r2SCAN+rVV10//rev-vdW-DF2 predicts that the surface reaction SiCl$_2$N(C(CH$_3$)(NCH$_3$))(CH$_3$)(ads) → SiClN(C(CH$_3$)(NCH$_3$))(CH$_3$)(ads) + Cl(ads) on IrSi(011) with Si termination (lattice parameters b < a < c) (remark: not checked against measurements) has a surface reaction energy ΔE, each adsorbate in its own cell of -0.85 eV.

PBEsol ΔSCF on r2SCAN+rVV10 geometries gives a surface Si atom (bonded to 3 Si, and to O of the adsorbate; 0.5 Å below the adsorbate-free surface's top heavy atom) beside intact adsorbed W(CO)6 on bare Si(100) p(2×2) surface with tilted dimers (adsorbed at a surface density of 0.85 × 10¹⁴ per cm²) (remark: its lab check passed, but had no case like this; at best metastable, as a reacted form is lower) a Si 2p3/2 core-level binding energy (CLBE, from the surface's pre-adsorption vacuum level, aligned to one measured peak) of 104.92 eV and a Si 2p3/2 CLS relative to the substrate component of 0.58 eV.

HSE06+rVV10 on r2SCAN+rVV10 geometries gives an Cs adatom on suspended graphene with a double vacancy in which 4 of the edge carbons are substituted by N (remark: the same calculation in r2SCAN+rVV10 missed its lab check) a binding energy at the most stable site, relative to the free atom (positive = bound) of 3.33 eV, a transition-state energy for penetration relative to the free atom of 5.10 eV, a ΔE$_{min}$ (ref. adatom on pristine sheet) of -1.68 eV and an energy relative to an adatom on the pristine sheet at the transition state for passing through of 6.75 eV.

DD-PBE0 predicts that a single Cl-for-O substitution in amorphous-phase InGaZnO$_4$ (remark: a learned potential made the glass; not checked against measurements) has a site-to-site standard deviation of the oxygen vacancy filling energy (from ½Cl$_2$, charge 0 → +1, E$_F$ at the conduction band minimum) of 0.57 eV and a site-to-site standard deviation of the oxygen vacancy filling energy (from ½Cl$_2$, charge +2 → +1, E$_F$ at the conduction band minimum) of 0.56 eV.

harmonic transition-state theory on rev-vdW-DF2 predicts that the reaction CH3CCH2N(CH3)CH3* → N(CH3)2* + CH3CCH2* on Ni/Si-terminated NiSi(111) (remark: this method missed its lab check on barriers) has a decadic logarithm of the forward rate coefficient in s⁻¹ at 200 °C of 4.4, a decadic logarithm of the forward rate coefficient in s⁻¹ at 300 °C of 6.2, a decadic logarithm of the forward rate coefficient in s⁻¹ at 400 °C of 7.4 and a log10 of the reverse rate constant in s⁻¹ at 300 °C, per site at unit coverages of -5.1.

HSE06 on r2SCAN geometries gives an O atom (bonded to 2 In and 1 Ga at 1.87 to 2.19 Å) in a-In–Ga–Zn–O with cation ratio In:Ga:Zn = 4:2:3 (pristine structure from quench run 1) (remark: such values missed their lab check; a learned potential made the glass) a ¹⁷O NMR quadrupolar coupling parameter C_Q of 4.68 MHz.

scalar-relativistic ωB97M-V predicts that an isolated system of one neutral selenium atom and one neutral lanthanum atom (lowest-energy spin-unrestricted solution found) (remark: unlike r2SCAN's) has a twice the total spin projection (2S_z) at 1.1 Å of 1.

transition-state theory on rev-vdW-DF2//r2SCAN+rVV10 gives the reaction [C4H9S]* + Hf(NEtMe)4 → NEtMe* + [C4H9S]Hf(NEtMe)3* (Hf(NEtMe)4 = tetrakis(ethylmethylamido)hafnium) at a full inhibitor layer of butanethiol (bound by BuSH → C4H9S* + ½ H2; 6.1 per nm²) on bare Cu(111) slab (1.48 nm² slab cell, gas phase at 10 Pa) (remark: not checked against measurements; a higher saddle may lie on the way; a product has no bond to the surface, and might desorb; a surface atom is drawn up, over an unknown barrier; an inhibitor lifts off the surface, over an unknown barrier; from a constrained structure, not a true saddle; the product can fall back, so it assumes a further step that takes 1 s; the separated products may be too high; with estimated vibrations) a log₁₀ of the net reaction rate per surface site (s⁻¹) at 150 °C, side reactions ignored of -35.5, a log₁₀ of the net reaction rate per surface site (s⁻¹) at 250 °C, side reactions ignored of -31.9 and a log₁₀ of the net reaction rate per surface site (s⁻¹) at 350 °C, side reactions ignored of -29.4.

HSE06 gives Ru on the Al site (Ru$_\text{Al}$) in YAl$_3$N$_4$ in Cm, #8 (ordered alloy, Wyckoff position 2a, coordinated by 4 N at an average distance of 1.95 Å) (remark: less sure for a partly filled d or f shell; the host's gap may be too narrow) a (+3/+2) CTL above the VBM of 0.37 eV, a (+3/+2) CTL below the CBM of 3.37 eV, a (+2/+1) CTL above the VBM of 0.86 eV, a (+2/+1) CTL below the CBM of 2.88 eV, a (+1/0) CTL above the VBM of 1.92 eV and a (+1/0) CTL below the CBM of 1.82 eV.

PBEsol ΔSCF on r2SCAN+rVV10 geometries predicts that a C atom (in C6H6, which has no bond to the surface; bonded to H and 2 C; one of 6 alike) of reacted Mo(C6H6)2 (split into C6H6Mo (on O and Ru) and C6H6 (with no bond to the surface)) on (2×2)-O_hcp/Ru(0001) at θ_O = 0.25 (adsorbed at a surface density of 0.99 × 10¹⁴ per cm²) (remark: its lab check passed, but had no case like this; other products may be lower; a charge-transfer final state, so the main line may lie higher) has a C 1s binding energy (referenced to the Fermi level, calibrated to one measured line) of 284.39 eV.

HSE06 gives a regular Si-Si bond with added H and OH near the interface of nitrided SiO2 on Si(001) (1.2 angstroms inside the silicon from interface 1) (remark: one site in one model; a metastable level; a lower structure may be missing; includes a wider rearrangement of the stack; this method missed its lab check) an ε(+2/+1) − E$_{VBM}$, Si of 1.02 eV.

ωB97M-V//ωB97X-D3(BJ) predicts that the gas-phase dissociative electron attachment e⁻ + NiF(acac) → NiF + acac⁻ (acac: acetylacetonato) (remark: not checked against measurements) has a thermochemical reaction threshold ΔE(0 K) of 1.48 eV.

r2SCAN predicts that a Ga atom (bonded to 4 O; 3.45 Å from the defect) at an O vacancy holding one H (charge +1; as H on metal; the missing O was bonded to 1 In, 1 Ga and 2 Zn; nearest metals Ga at 1.8 Å, Zn at 1.9 Å, In at 2.4 Å, Zn at 2.6 Å and Ga at 3.6 Å) in a-In–Ga–Zn–O with cation ratio In:Ga:Zn = 1:3:2 (remark: not checked against measurements; a learned potential made the glass; without the cell's charged background, about 0.2 eV higher per unit of positive charge; with the core hole its sign may differ) has an initial-state contribution to the Ga 1s binding energy shift from the average over Ga atoms in the defect-free film of 0.13 eV and a Ga 1s BE shift (initial state only, same atom, defective minus pristine) of -0.07 eV.

HSE06+rVV10 on r2SCAN+rVV10 geometries predicts that single Pt atom on freestanding pristine monolayer 1T-PtSe$_2$ (remark: not checked against measurements) has an E$_b$ for penetration through the sheet, from the landing site of 1.68 eV.

RPBE//rev-vdW-DF2 gives I_ad on Rh(111) (remark: the same calculation in rev-vdW-DF2 missed its lab check on binding energies) a ΔG of adsorption at 200 °C and a pressure of 10 Pa, harmonic adsorbate model of -1.63 eV, a ΔG of adsorption at 300 °C and a pressure of 10 Pa, harmonic adsorbate model of -1.42 eV and a ΔG of adsorption at 400 °C and a pressure of 10 Pa, harmonic adsorbate model of -1.21 eV.

ωB97M-V/SMD//B3LYP-D4 predicts that the second transition state in the aqueous cleavage of the Si-C bond of SiF3-CH3 (a cluster model of a low-k organosilicate) by F⁻ (2 further explicit waters, etchant at 1 mol/L, associative path; at this point: Si-O forms, Si-C breaks and H transfer) has a Wiberg bond index of the Si–C bond to the leaving group of 0.39, a q$_{IAO}$(central Si) of 1.98 e, an IAO-derived partial atomic charge on the C being displaced of -0.92 e and a Wiberg bond order of the Si–O bond being formed of 0.38.

rev-vdW-DF2 predicts that CH$_3$NH(a) → CH$_2$NH(a) + H(a) on RhAl(110)-Al/Rh has a stretched C-H bond length in the TS geometry (bond breaking) of 1.60 Å, a magnitude of the TS imaginary frequency with the slab atoms held fixed of 812 cm-1, a net Bader charge of the adsorbate at the transition state of -0.69 e and a ZPE correction to E$_a$,fwd of -0.15 eV.

r2SCAN gives a Ga atom (bonded to 4 O; 3.92 Å from the defect) at an O vacancy holding two H (charge +2; as one H on metal and a hydroxyl; the missing O was bonded to 2 Ga and 1 Zn; nearest metals Ga at 1.4 Å, Zn at 1.9 Å, Ga at 2.3 Å, Zn at 3.6 Å and Zn at 3.6 Å) in amorphous ternary oxide containing gallium and zinc in a mole ratio of 1 to 5 (remark: such values missed their lab check; a learned potential made the glass; includes a lasting rearrangement of the glass; the sign means little, as η is near 1) a ⁷¹Ga quadrupolar coupling constant C_Q of 11.8 MHz and a η$_Q$ of 0.90.

PBEsol predicts that polar orthorhombic (Pca21) HfO2 ((011) film at -3% biaxial strain, single domain, axis 1 the long one and 3 along the polarization as counted from fluorite) (remark: not checked against measurements) has a 33 component of the piezoelectric stress tensor e of -1.51 C m⁻², a 31 component of the piezoelectric stress tensor e of -0.77 C m⁻², a 32 component of the piezoelectric stress tensor e of -1.18 C m⁻², a 15 component of the piezoelectric stress tensor e of 0.06 C m⁻² and a 24 component of the piezoelectric stress tensor e of 0.98 C m⁻².

rev-vdW-DF2 gives the reaction P2* → 2 P* on Al-terminated RuAl(100) a r‡(P–P), breaking bond of 2.52 Å, a magnitude of the TS imaginary frequency with the slab atoms held fixed of 62 cm-1, a net Bader charge of the adsorbate at the transition state of -2.36 e and a ZPE correction to E$_a$,fwd of -0.02 eV.

scalar-relativistic Hartree-Fock predicts that an isolated pair of neutral Ti and Pd atoms (lowest electronic state found, relative to the separate atoms) (remark: not checked against measurements) has an E$_{int}$ at R = 0.6 Å of 978.3 eV, an E$_{int}$ at R = 0.7 Å of 546.1 eV, an E$_{int}$ at R = 0.8 Å of 313.3 eV, an E$_{int}$ at R = 0.9 Å of 187.3 eV, an E$_{int}$ at R = 1 Å of 115.9 eV and an E$_{int}$ at R = 1.1 Å of 73.13 eV.

optB88-vdW//r2SCAN+rVV10 gives bis(tert-butylimido)bis(dimethylamido)molybdenum adsorbed on amorphous Al2O3 with 7.2 OH per nm² (2.22 nm² cell) (remark: not checked against measurements; includes a surface proton's move; one patch of a glass that a learned potential made; the slab has a lower form) an adsorption energy for molecular (undissociated) adsorption, negative if favorable of -1.71 eV.

DD-PBE0 gives (O$_2$)_i in amorphous In–Ga–Zn–O (In:Ga:Zn = 1:2:1) (relative to gas-phase O$_2$ with the Fermi level at the bottom of the conduction band, in the configuration beside a void that for defect charge 0 is triplet O$_2$, one oxygen atom bonded to zinc at 2.37 Å and the other to no metal) (remark: a learned potential made the glass; not checked against measurements, and a related check on crystals missed; without dispersion; one site in one model; includes a lasting rearrangement of the glass) a defect formation energy, q = 0 of 1.18 eV, a defect formation energy, q = -1 of -0.05 eV and a defect formation energy, q = -2 of -1.20 eV.

PBEsol + transition-state theory with r2SCAN vibrations gives diplatinum silicide in I4/mmm, #139 (0.2 at% Pt above stoichiometry) (remark: the same calculation in r2SCAN missed its lab check on diffusion in compounds; a lower path may exist) an E$_a$ of the formula-unit net-transport diffusivity (not tracer) at 300 °C, ⊥ c of 2.88 eV, a log10 of the mass-transport (not tracer) diffusion coefficient of whole formula units in cm²/s at 100 °C in the basal plane of -41.3, a log10 of the mass-transport (not tracer) diffusion coefficient of whole formula units in cm²/s at 300 °C in the basal plane of -27.8 and a log10 of the mass-transport (not tracer) diffusion coefficient of whole formula units in cm²/s at 400 °C in the basal plane of -24.0.